HfIrCu in Cmcm, +0.8% biaxial strain in the (010) plane; vdW-DF3-opt1; DOS within ~0.2 eV of EF 0.564 states/eV per atom; ΔE vs. the undeformed cell 1.362 meV per atom; average in-plane normal stress (+ tensile, − compressive) 2.147 GPa
manganese yttrium bismuth oxide (Mn2YBiO6) in R3; PET-OMat-S (machine-learned potential) (remark: without LO-TO splitting); highest Γ-point phonon frequency 507 cm-1
CaHf2Pt3 intermetallic in P4/mmm; MACE-MPA-0 (machine-learned potential); G_Hill 41.20 GPa; aggregate Young's modulus Y (VRH) 109.9 GPa; C11 166.8 GPa; C12 95.36 GPa; C13 74.92 GPa; C33 166.7 GPa
rubidium potassium lithium selenide (RbKLi2Se2) in P4mm, +1.5% equibiaxial strain in (110); MS1; volume per atom 26.6 Å³ per atom